Computed values

When monoclinic Ge4SSe3 (Pm) ((001) in-plane biaxial strain of +2.4%) is calculated with rev-vdW-DF2, the lattice constant a is 8.935 Å, the lattice constant b is 3.932 Å, the lattice constant c is 10.80 Å, the density is 4.899 g/cm³, the mean distance to the nearest neighbour is 2.545 Å and the shortest distance from Se to its first shell of neighbours is 2.572 Å.

We ran DFT-PBEsol on rhombohedral Cu3NiPt (R3m) ((0001) in-plane biaxial strain of +3%) and found that its volume is 12.6 Å³/atom.

When trigonal Co2Ir (P-3m1) is calculated with DFT-PBEsol, the formation energy is 0.09 eV/atom.

When tetragonal WTiBa2O6 (P4/mmm) is calculated with DFT-PBE, the formation energy is -2.78 eV/atom.

When hexagonal TaWSe2Te2 (P-6m2) (+1.6% uniaxial deformation along [1-100]) is calculated with rev-vdW-DF2, the volume is 24.0 Å³/atom.

We ran HSE06@PBE on trigonal GaIn4B3N8 (P3m1) and found that its computed smallest direct gap is 1.128 eV.

When monoclinic ZrI4 (P2/c) (+1.2% uniaxial deformation along [100]) is calculated with PBE+D3(BJ), the volume is 40.0 Å³/atom.

When rhombohedral Ta2LiAgO6 (R3) is calculated with DFT-PBEsol, the computed smallest direct gap is 2.358 eV.

When orthorhombic Ta2O5 (Cmmm) (-2% uniaxial deformation along [010]) is calculated with DFT-PBE, the lowest optical phonon at the zone centre (negative if imaginary) is -43.30 cm⁻¹, the mean electronic relative permittivity is 5.475 and the long-wavelength refractive index (mean over directions) is 2.340. Experiment gives unstrained Ta2O5 (phase not stated) an electronic permittivity of 4.84 (refractive index squared) and a refractive index of 2.28 (at 400 nm).

We ran SevenNet-l3i5 (machine-learned potential) on trigonal Pb2CdTe3 (P-3m1) and found that its bulk modulus is 41 GPa.

When BiCrTiO5 (C2/m) is calculated with PBE+U, the volume is 15.2 Å³/atom.

We ran PBE0@PBE on rhombohedral AlInS3 (R3c) ((0001) in-plane biaxial strain of -2%) and found that its computed smallest direct gap is 3.592 eV.

When δ-WN (P-6m2) is calculated with vdW-DF-cx, the density of states within about 0.2 eV of the Fermi level is 0.514 states/eV per atom and the mean Fermi velocity is 7.034 10⁵ m/s.

We ran PET-OMat-S (machine-learned potential) on monoclinic CrTiHf2N4 (P2/m) ((100) in-plane biaxial strain of +1%) and found that its energy relative to the unstrained cell is 2.949 meV/atom and its mean in-plane stress, positive in tension is 4.546 GPa.

When monoclinic GaMnS2I (P2/m) is calculated with DFT-r2SCAN, the formation energy is -0.59 eV/atom.

When hexagonal WTiGe (P-62m) ((11-20) in-plane biaxial strain of +1%) is calculated with MACE-MPA-0 (machine-learned potential), the volume is 16.0 Å³/atom.